Simulation summary

a (111) superlattice of rock-salt SrO and BaO, 2 and 2 cation planes in turn, stress-free
functional: DFT (LDA)
remark: not checked against measurements
energy relative to 0.5 rock-salt SrO + 0.5 rock-salt BaO: 43.0 meV per formula unit